Simulation summary

## MgCdSn<sub>2</sub>O<sub>6</sub> (R3), (0001)-plane biaxial strain: +1%
SevenNet-l3i5 (machine-learned potential) results
E<sub>strain</sub>: 2.431 meV/atom
mean in-plane stress σ<sub>∥</sub> (positive = tensile): 3.040 GPa

## GePbCSn (R3m)
rev-vdW-DF2 results
volume: 24.2 Å^3/atom